DFT results

(101)-oriented alpha-cristobalite SiO₂ with a silanol number of 4.9 OH/nm2 (all single silanols), reaction O-H* + BEt3 → O-BEt2* + C2H6 (first ligand exchange), periodic cell with a 1.63 nm² cross section
functional: HSE06-D3(BJ)//r2SCAN+rVV10 with a ωB97M-V cluster correction
remark: not checked against measurements
adsorption energy before reaction (negative if bound): -0.59 eV
reaction energy (from the separated reactants to the separated products): -1.68 eV
reaction energy (from the separated reactants to the adsorbed products, before desorption): -1.96 eV
desorption energy of the gaseous product: 0.29 eV